Simulation summary

Compound  Space group  Case  Theory  Result
rhombohedral GaSb3STe5  R3m  -  DFT-r2SCAN  density of states within about 0.2 eV of the Fermi energy 0.111 states/eV per atom
hexagonal NiHf6Ge2  P-62m  -  BEEF-vdW  density of states within about 0.2 eV of the Fermi energy 0.871 states/eV per atom
YTiHfIr2  I-4m2  -  DFT-PBEsol  density of states within about 0.2 eV of the Fermi energy 0.910 states/eV per atom; Hill-averaged shear modulus GH 33.89 GPa; Hill-averaged Young's modulus 94.67 GPa; elastic stiffness coefficient c11 180.7 GPa; elastic stiffness coefficient c12 137.4 GPa; elastic stiffness coefficient c13 128.7 GPa
Tm2In  P63/mmc  at 4 GPa  DFT-PBEsol  density of states within about 0.2 eV of the Fermi energy 5.880 states/eV per atom; spin polarisation near the Fermi level -90.01 %; maximum site-projected spin moment 1.361 μ_B
Mo2Sn3Pb  Fmm2  -  DFT-r2SCAN  density of states within about 0.2 eV of the Fermi energy 0.445 states/eV per atom
hexagonal GaNiMo  P-62m  -  DFT-r2SCAN  density of states within about 0.2 eV of the Fermi energy 1.169 states/eV per atom
orthorhombic NiAuLaCa  Amm2  -  optB88-vdW  density of states within about 0.2 eV of the Fermi energy 0.720 states/eV per atom; Fermi velocity averaged over the Fermi surface 3.832 10⁵ m/s
orthorhombic TaVP2  Pmc2_1  -  DFT-PBEsol  density of states within about 0.2 eV of the Fermi energy 0.383 states/eV per atom; Hill-averaged shear modulus GH 121.2 GPa; Hill-averaged Young's modulus 295.9 GPa; Poisson's ratio (Voigt–Reuss–Hill average) 0.221; polycrystalline P-wave velocity 6.303 km/s; polycrystalline transverse sound velocity 3.774 km/s
tetragonal Al3CuAg2W2  P4mm  -  DFT-r2SCAN  density of states within about 0.2 eV of the Fermi energy 0.492 states/eV per atom
tetragonal PtTa2  I4/mmm  -  DFT-PBEsol  density of states within about 0.2 eV of the Fermi energy 0.961 states/eV per atom; Fermi velocity averaged over the Fermi surface 3.903 10⁵ m/s; elastic stiffness coefficient c11 377.0 GPa; elastic stiffness coefficient c12 158.1 GPa; elastic stiffness coefficient c13 183.4 GPa; elastic stiffness coefficient c33 415.3 GPa
In2AlGaN3As  Cm  -  TPSS  density of states within about 0.2 eV of the Fermi energy 0.116 states/eV per atom
rhombohedral GaIn4NSb4  R3m  -  optB86b-vdW  density of states within about 0.2 eV of the Fermi energy 0.204 states/eV per atom
tetragonal ordered Mg0.5Cd0.5Y  P4mm  -  DFT-r2SCAN  density of states within about 0.2 eV of the Fermi energy 1.023 states/eV per atom; Fermi velocity averaged over the Fermi surface 3.638 10⁵ m/s; ħω_p (directional average) 4.122 eV; ab-plane unscreened plasma frequency 4.477 eV; ωp ∥ c 3.299 eV; ρ0λ averaged over transport directions 12.91 10⁻¹⁶ Ω m²
monoclinic W2NbCN2  Cm  -  DFT-r2SCAN  density of states within about 0.2 eV of the Fermi energy 0.303 states/eV per atom; ħω_p (directional average) 4.595 eV; ρ0λ averaged over transport directions 12.55 10⁻¹⁶ Ω m²
rhombohedral NiSrGe2  R-3m  -  r²SCAN+rVV10  density of states within about 0.2 eV of the Fermi energy 0.309 states/eV per atom; Fermi velocity averaged over the Fermi surface 6.984 10⁵ m/s
cubic Cu2ScY  Fm-3m  -  DFT-r2SCAN  density of states within about 0.2 eV of the Fermi energy 0.594 states/eV per atom; Fermi velocity averaged over the Fermi surface 4.942 10⁵ m/s; ħω_p (directional average) 5.034 eV; ρ0λ averaged over transport directions 11.04 10⁻¹⁶ Ω m²